First-principles data

compound & space group & functional & magnetic moment [μB per atom] \\
\hline
strontium metatantalate (SrTa2O6) & Pbam, #55 & r2SCAN & 0.00 \\